| compound | case | method | remark | result |
|---|---|---|---|---|
| OH-terminated α-cristobalite SiO2(101) with 4.9 OH nm⁻² as single silanols | reaction B-O-H* + Sn(NMe2)4 → B-O-Sn(NMe2)3* + HNMe2 (next cycle's ligand exchange; following O-H* + BCl3 → O-BCl2* + HCl and then O-BCl2* + H2O → O-BCl(OH)* + HCl and then O-BCl(OH)* + H2O → O-B(OH)2* + HCl; the grafted B is bonded to one O of the surface), periodic cell with a 1.63 nm² cross section | r2SCAN+rVV10 | - | length of the newly formed Sn–O bond in the product 1.98 angstrom |
| hydroxylated rutile SnO2(110), with 4.7 terminal OH and 4.7 bridging OH per nm² | reaction OH* + HCOOH → O2CH* + H2O (surface group's replacement), 1.29 nm² cell | r2SCAN+rVV10 | sensitive to the slab's thickness | Sn-O bond length of the newly formed bond in the product 2.06 angstrom |
| bixbyite-structure In2O3(111) surface hydroxylated with 3.4 bridge-bonded OH per nm² | reaction O-SnBr3* + H2O → O-SnBr2(OH)* + HBr (co-reactant's ligand exchange; following O-H* + SnBr4 → O-SnBr3* + HBr; the grafted Sn is bonded to one O and one OH of the surface), 1.78 nm² slab cell | r2SCAN+rVV10 | - | Sn-O bond length of the newly formed bond in the product 2.00 angstrom |